Calculated properties

1. cubic CdPb3Se4 in Pm-3m: HSEsol bulk modulus 59 GPa
2. orthorhombic MgCdHgS3 in Imm2: PET-MAD-S 1.6 (machine-learned potential) bulk modulus 58 GPa
3. cubic HfNb3P4 in Pm-3m: PET-OMAD-S (machine-learned potential) bulk modulus 166 GPa
4. ZnAl2Se3S in Cm: PBEsol bulk modulus 50 GPa
5. rhombohedral CdZn3Se2Te2 in R3m: PET-OMat-S (machine-learned potential) bulk modulus 44 GPa
6. TiCo5 in P-62m: PBEsol bulk modulus 224 GPa
7. orthorhombic RuAl7 in Pmmm: PBEsol bulk modulus 110 GPa
8. chalcopyrite CuBSe2 in I-42d: PBEsol bulk modulus 101 GPa